DFT results

| Formula | Space group | System | Functional | Remark | Result |
|---|---|---|---|---|---|
| Rh₂PdAl₃ | P4/mmm | gold-for-palladium substitution, 1 of 4 replaced | r2SCAN | - | electronic density of states near the Fermi level (within about 0.4 eV) 0.297 states/eV per atom |
| MgScIr₂Ga₂ | P3̄m1 | - | PBEsol | - | lowest Γ-point phonon frequency excluding acoustic modes (imaginary reported as negative) 76.90 cm^-1 |
| Tl₂Se₅ (1 1 0) surface | C2/m | slab thickness = 12.3 Å | PBEsol | doubtful: this method may have relaxed the cell to another structure than the given one | IP 4.39 eV |
| galena (PbS) | - | niobium-for-lead substitution, 1 of 16 replaced | r2SCAN | - | net magnetic moment of the simulation cell (spin only) 3.002 μ_B; maximum site-projected spin moment 2.073 μ_B |